Simulation summary

Calculations on monoclinic Ag<sub>3</sub>F<sub>6</sub>I<sub>2</sub>Mn (C2/m, No. 12) with r²SCAN+U yield a D(E<sub>F</sub>) with spin-orbit interaction of 0.40 per eV per atom.
With r²SCAN+rVV10, we obtain for Sn4SeS5 (C2/m) a bare Drude plasma energy of 2.89 eV, a smallest principal Drude plasma energy ħω_p of 1.10 eV, a lowest plasmon frequency of 16.92 eV, a solar absorptance of an opaque sample of 62 %, a light transmittance τ<sub>v</sub> of a 10 nm layer of 45 % and a width of the hyperbolic frequency range of 0.26 eV.
Calculations on triclinic NiO<sub>2</sub>Se (P1, No. 1) with r²SCAN+U yield an E_above_hull of 266 meV per atom and a ρ<sub>calc</sub> of 4.78 g/cm3.
Calculations on Mn₄NiIrAl₂ (P-4m2) with DFT (r2SCAN) yield a magnetic polarization J of 0.15 T and a spin polarisation at the Fermi level of -9 %.